First-principles data

## triclinic Pb2BaAs2O8 in P1, no. 1, -2% (010) biaxial strain
PBE results
mean electron effective mass: 0.54 electron masses

## monoclinic ordered ZrGe0.5Si0.5O4 in C2/m, no. 12
r2SCAN results
mean electron effective mass: 0.47 electron masses

## trigonal ZnPbI4 in P3m1, no. 156, keeping the PbCdI4 lattice
PBE+D3(BJ) results
mean electron effective mass: 0.56 electron masses

## tetragonal SnZrSrBaO6 in P42/mmc, no. 131
PBEsol results
remark: doubtful
mean electron effective mass: 0.40 electron masses

## monoclinic ordered GeS0.5Se0.5 in P21/m, no. 11, uniaxial strain ∥ [100]: -2.4%
rev-vdW-DF2 results
mean electron effective mass: 0.24 electron masses

## baddeleyite (zirconium oxide), +3% (001) biaxial strain
PBEsol results
remark: doubtful
mean electron effective mass: 1.55 electron masses

## GeSiO4 in C2221, +2% uniaxial strain along [001]
PBEsol results
mean electron effective mass: 0.53 electron masses

## Ba2ZrSnO6 in P4/mmm, +3% uniaxial strain along [001]
LDA results
mean electron effective mass: 0.30 electron masses

## ZrTiO4 in I41/amd, +1% biaxial strain in the (100) plane
PBE results
mean electron effective mass: 1.26 electron masses

## orthorhombic niobia in Pbam, no. 55
PBE results
mean electron effective mass: 1.00 electron masses
measured: Nb2O5 (phase not stated): electron mass = 3 m_e (density-of-states)

## trigonal ordered Ga0.625Al0.375P0.375As0.625 in P3m1, no. 156
LDA results
remark: doubtful
mean electron effective mass: 0.11 electron masses

## tetragonal CrPbO2 in P4/mmm, no. 123
PBEsol+U results
remark: doubtful
mean electron effective mass: 1.47 electron masses

## scheelite-type silver pertechnetate in I41/a, no. 88, at p = 3 GPa
mBJ results
mean electron effective mass: 2.05 electron masses

## tetragonal ordered AlP0.4As0.4Sb0.2 in I-4m2, no. 119
r²SCAN+rVV10 results
remark: doubtful
mean electron effective mass: 0.44 electron masses

## hexagonal NbNaS2 in P63/mmc, no. 194, -3% (10-10) biaxial strain
PBEsol results
remark: doubtful
mean electron effective mass: 0.62 electron masses

## WMoSe3Te, sheet, -0.75% uniaxial strain in its plane, at right angles to a shortest lattice vector
PBEsol results
remark: doubtful
mean electron effective mass: 0.52 electron masses